Calculated properties

Compound; Case; Theory; Remark; ΔETS (vs. separated reactants) [eV]
methyl-terminated amorphous SiO₂ with residual OH (2.8 Si-CH₃ and 1.4 OH per nm²), a model of SiOCH; reaction OH* + AcOH → OAc* + H2O (AcOH = acetic acid), 1.45 nm² supercell; HSE06-D3(BJ)//r²SCAN+rVV10; "r2SCAN+rVV10 missed its lab check on barriers; one patch of a glass that a learned potential made; the slab may have a lower form"; 0.05